Computed values

* Al2O3: α-Al2O3 with 1 C, 1 N and 1 H added, and 1 Al removed, in charge state −1, structure 54f6ea: PBEsol energy from the start -7.89 eV
* Si: silicon with 2 Cu and 1 H added, and 1 Si removed, in charge state +1, structure 2148b6: DFT-r2SCAN energy from the start -0.55 eV
* GaN: GaN with 1 C, 1 O and 1 H added, and 2 Ga and 1 N removed, structure 360b00: PBEsol energy from the start -14.96 eV
* SiC: 4H-SiC with 1 Al and 2 C added, and 2 Si removed, in charge state −1, structure 2aed38: PBEsol energy from the start -4.51 eV